First-principles data

Q: What does PBEsol give for Pd2AgHg (P4/mmm)?
A: The theoretical bandgap is 0.0 eV.

Task: estimate the HISS result for TiNb2 (Cmcm).
Answer: theoretical bandgap 0.0 eV